{"formula": "bare amorphous HfO₂ substrate", "case": "MoO2Cl2 adsorbed on a full inhibitor layer of aniline (bound by aniline → C6H6N* + H*; 1.7 per nm²), A = 1.19 nm² per cell", "xc": "r²SCAN+rVV10", "remark": "not checked against measurements; one patch of a glass that a learned potential made", "adsorption energy of the intact molecule, negative when bound [eV]": -1.64}